DFT results

Ca6SnPbO2 (space group Fm-3m, cubic) was studied in MACE-MPA-0 (machine-learned potential), where its energy of formation equals -1.65 eV/atom.